DFT results

At the r2SCAN+U shifted to the HSE06 gap level, brandtite Ca2Mn(AsO4)2·2H2O shows a threshold energy for direct absorption of 1 per micrometer of 5.34 eV, a computed onset energy in excess of the band gap Eg of 1.10 eV, a threshold energy for direct absorption of 10 per micrometer of 6.78 eV, a direct optical absorption coefficient α at λ = 589 nm of 0.00 per μm and a η_max of an ideal 0.5 μm thick solar cell (direct transitions only) of 0.0 %.